Simulation summary

Within an optimally tuned hybrid with spin-orbit coupling, KZnP (space group P63/mmc) is found to have a theoretical E_gap of 1.96 eV.
Within DFT-r2SCAN, Ti2N (space group R-3m) is found to have a theoretical E_gap of 0.00 eV.
K6BiH2I (space group Fm-3m) was studied in DD-RSH-CAM with spin-orbit coupling, where its theoretical E_gap equals 2.22 eV.
Within HSEsol, LuCu2ScS4 (space group P3m1) is found to have a theoretical E_gap of 1.99 eV.
Within DFT-r2SCAN, CrAlSi (space group P4/mmm) is found to have a theoretical E_gap of 0.00 eV.
As2I4·H2O (space group P1) was studied in DFT-HSE06, where its theoretical E_gap equals 2.62 eV.
Within DD-r2SCANH with spin-orbit coupling, RbInS2 (space group I4/mcm) is found to have a theoretical E_gap of 4.05 eV.
Within DFT-r2SCAN, Sn (space group Cmmm) is found to have a theoretical E_gap of 0.00 eV. Experimentally, Sn (α (gray tin)) has a band gap of 0.0 eV.